TPSS predicts that W2IrCo (I4/mmm) (remark: doubtful: it includes the strain energy of another functional's geometry) has a formation energy of -0.1 eV per atom.